A Mn interstitial (Mn_{i}) in diamond cubic Si (charge 0, spin 3/2, about C3v symmetry, nucleus: Si with 4 Si at 2.32 to 2.35 Å, 4.8 Å from the atom with the most spin) was studied in PBEsol on HSE06 geometries (remark: the isotropic part lacks core polarization), where its isotropic ²⁹Si hyperfine coupling a equals -7.39 MHz and its axial ²⁹Si hyperfine coupling b (A∥ = a + 2b) equals -1.49 MHz.